an oxygen vacancy (V_O) in the vicinity of the β-Ga$_2$O$_3$($\bar{2}$01)/amorphous SiO$_2$ interface (site with 4 Ga nearest neighbours, 3.0 Å into β-Ga$_2$O$_3$ from interface 2) was studied in HISS (remark: one site in one model; the same calculation in HSE06 missed its lab check), where its (0/-1) charge transition level above the VBM of β-Ga$_2$O$_3$ equals 5.06 eV.